Computed values

Q: What does PBEsol give for hexagonal Ga3 Ni2 Rh1 Zr3 in P-62m?
A: The compression modulus is 160 GPa.

Q: What does r²SCAN+rVV10 give for trigonal Ag2 Cl6 Hf1 in P-31m?
A: The cell volume per atom is 25 Å³ per atom.